Computed values

With LAK, we obtain for Ge$_{2}$NbTi (space group Cmmm) a density of states within about 0.2 eV of the Fermi level of 0.422 states/eV per atom.
With GGA-PBE, we obtain for CoPd$_{2}$PtSi$_{4}$ (space group Pm) a lattice constant a of 5.511 Å, a lattice constant b of 3.448 Å, a lattice constant c of 6.007 Å, a density of 8.428 g/cm³, a mean distance to the nearest neighbour of 2.375 Å and a β of the conventional cell of 90.52 °.
With GGA-PBEsol, we obtain for NbO$_{4}$Ti (space group P$\bar{4}$2$_{1}$m) a density of 5.125 g/cm³, a mean distance to the nearest neighbour of 1.986 Å, a lattice constant a of 4.719 Å, a lattice constant c of 5.959 Å and a mean distance from the Ti site to its 6 nearest neighbours of 1.994 Å.
With DFT-LDA, we obtain for CMoV (space group P3m1) (on the lattice of TaVC) a density of states within about 0.2 eV of the Fermi level of 0.514 states/eV per atom and a mean Fermi velocity of 4.388 10⁵ m/s.